{"compound": "tetragonal Ti3CN2 (100)", "space_group": "P4/nmm", "system": "film thickness 9.0 Å", "method": "BEEF-vdW", "remark": "doubtful: it includes the strain energy of another functional's geometry", "specific surface energy [J/m^2]": 3.02}
{"compound": "UPb2TeO8", "space_group": "P21/c", "system": "(001) surface, 7.9 Å film", "method": "LDA+U", "specific surface energy [J/m^2]": 0.76}
{"compound": "monoclinic Y4CoPd (010)", "space_group": "C2/c", "system": "film thickness 13.1 Å", "method": "DFT-PBEsol", "specific surface energy [J/m^2]": 0.90}
{"compound": "orthorhombic Bi4S3Se3 (010)", "space_group": "Pmc21", "system": "film thickness 11.5 Å", "method": "PET-OMAD-S (machine-learned potential)", "specific surface energy [J/m^2]": 0.29}
{"compound": "TiRh2", "space_group": "Pnma", "system": "(100) surface, 10.5 Å film", "method": "DFT (r2SCAN)", "specific surface energy [J/m^2]": 2.61}
{"compound": "tetragonal FeIr2Rh (100)", "space_group": "I4/mmm", "system": "film thickness 3.8 Å", "method": "DFT (LDA)", "remark": "doubtful: it includes the strain energy of another functional's geometry", "specific surface energy [J/m^2]": 3.48}
{"compound": "tetragonal FeRh2Pt (100)", "space_group": "I-4m2", "system": "film thickness 5.7 Å", "method": "SevenNet-0 (machine-learned potential)", "specific surface energy [J/m^2]": 2.21}
{"compound": "orthorhombic BaPdS2 (110)", "space_group": "Cmcm", "system": "film thickness 5.7 Å", "method": "hybrid DFT (HSE06)", "specific surface energy [J/m^2]": 0.35}
{"compound": "tetragonal MgAgSn (110)", "space_group": "I4/mmm", "system": "film thickness 6.8 Å", "method": "N12", "remark": "doubtful: it includes the strain energy of another functional's geometry", "specific surface energy [J/m^2]": 0.77}
{"compound": "Zr2V3Ir", "space_group": "P63/mmc", "system": "(10-10) surface, 13.3 Å film", "method": "PET-OMAD-S (machine-learned potential)", "specific surface energy [J/m^2]": 2.22}
{"compound": "monoclinic La2AlSi (100)", "space_group": "P21/m", "system": "film thickness 11.7 Å", "method": "DFT-PBEsol", "specific surface energy [J/m^2]": 1.14}
{"compound": "tetragonal Ag4Cu3 (100)", "space_group": "I4mm", "system": "film thickness 5.6 Å", "method": "r2SCAN+SOC", "remark": "doubtful: it includes the strain energy of another functional's geometry", "specific surface energy [J/m^2]": 1.18}